Calculated properties

According to r2SCAN+U, O6Ti2W in C2/m has a stiffness coefficient c11 of 402 GPa, a stiffness coefficient c12 of 180 GPa, a stiffness coefficient c13 of 179 GPa, a stiffness coefficient c22 of 437 GPa, a stiffness coefficient c23 of 159 GPa and a stiffness coefficient c33 of 288 GPa. At the r2SCAN level, AsBaMn2N2 in P-1 shows a stiffness coefficient c45 of 3.0 GPa, a stiffness coefficient c46 of 2.2 GPa and a stiffness coefficient c56 of -4.0 GPa.